formula, space group, case, theory, remark, result, lab value
Li4PH, #88, "(001) slab, 6.0 Å film", WC, doubtful: it includes the strain energy of another functional's geometry, γ_surf 0.7 J/m², -
LiAlF4 (lithium aluminum tetrafluoride), #215, "(110) slab, 8.8 Å film", vdW-DF-cx, -, ionization energy 9.4 eV, -
Ge3Si3N8, #6, "germanium-site gallium (site 2 of 3), 1 in 6", GGA-PBE, -, lattice constant a 7.892 Å; b-axis length 3.015 Å; unit cell dimension c 7.923 Å; average distance from the impurity site to the 4 nearest atoms 1.889 Å; change in cell volume per atom 0.959 %, -
Ga3P2As, Imm2, -, RPBE, -, volume per atom 23 A^3/atom, -
Hf3TiC2N2, P4mm, "(110) surface, 9.1 Å film", r²SCAN, -, electronic density of states near the Fermi level (within about 0.2 eV) 0.185 states/eV per atom, -
seifertite (silicon dioxide), -, -, GGA-PBEsol, -, formation energy from the elements -2.8 eV atom⁻¹, SiO2 (α-tridymite): formation enthalpy -909.06 kJ/mol (298 K)
HgSnCO, #160, -, r2SCANh, -, calculated Eg (direct) 0.255 eV, -
Ge2SeTe, #8, "(010) slab, 12.1 Å film", PET-OMat-S (machine-learned potential), -, γ_surf 0.3 J/m², -
BiTe, P-3m1, "I substituting for Te (site 3 of 3), 1 in 18", r²SCAN, doubtful: it includes the strain energy of another functional's geometry, ΔE_sub 0.3 eV, -
Sn3SiO8, #65, -, GGA-PBEsol, -, lattice constant a 6.530 Å; b-axis length 6.542 Å; unit cell dimension c 6.175 Å; density ρ 6.449 g/cm³; mean nearest-neighbour distance 1.909 Å; mean separation ⟨d⟩ between silicon and its 6 closest neighbors 1.827 Å, -
hexagonal Pd2Ge, -, -, PET-OMat-S (machine-learned potential), -, formation energy from the elements -0.5 eV atom⁻¹, -
Zn2SSe, #160, "neutral missing selenium atom (site 1 of 2), 32-atom cell", r²SCAN, -, average outward relaxation of the first-neighbor shell around the defect -0.147 Å; largest host-atom relaxation distance 0.727 Å, -
Cd6Mg5HgS6Te6, #157, -, PET-OMat-S+D3(BJ) (machine-learned potential), -, formation energy from the elements -0.7 eV atom⁻¹, -
Rb3Cr2Cl9, P63/mmc, "neutral Cl vacancy (5-fold site), 28-atom cell, from the pure elements", PET-OMat-S (machine-learned potential), -, defect formation enthalpy ΔHf 2.3 eV, -
BaSrO2, #123, "(110) slab, 10.7 Å film", PBE0@PBE, -, calculated bandgap energy 3.9 eV, -
Zn3Cd2S4Se, #8, -, PET-MAD-S 1.6 (machine-learned potential), -, transverse sound velocity vt of the polycrystalline aggregate 2.305 km s⁻¹; θD from elastic constants 273.3 K, -
WMo2S6, #8, "nanosheet, 2 layers", HSE, -, calculated bandgap energy 1.7 eV, -
SnSiO4, #65, "silicon-site silver, 1 in 4", GGA-PBEsol, -, total spin magnetic moment of the cell 0.944 Bohr magnetons; highest spin moment of any atom 0.281 Bohr magnetons, -
Ga2AsSb, #160, "antimony-site silicon (site 2 of 2), 1 in 8", GGA-PBEsol, -, electronic density of states near the Fermi level (within about 0.4 eV) 0.118 states/eV per atom, -
InGa3B2P6, #156, "neutral hydrogen interstitial defect, 36-atom cell, from the pure elements", MACE-MPA-0+D3(BJ) (machine-learned potential), -, defect formation enthalpy ΔHf -0.3 eV, -
Ta2AsP, #44, "tantalum-site hafnium (next to 2 As and 4 P), 10% Hf", r²SCAN, -, electronic density of states near the Fermi level (within about 0.4 eV) 0.234 states/eV per atom, -
SnSi2Ge3, #119, "neutral missing silicon atom, under +1% of biaxial strain in the (001) plane, 54-atom cell", GGA-PBEsol, -, average outward relaxation of the first-neighbor shell around the defect -0.296 Å; largest host-atom relaxation distance 0.470 Å, -
Mg2Zn3S5, #160, "(11-20) slab, 3.9 Å film", PET-MAD-S 1.6 (machine-learned potential), -, γ_surf 0.5 J/m², -
MoWO6, #99, -, LDA, -, formation energy from the elements -2.4 eV atom⁻¹, -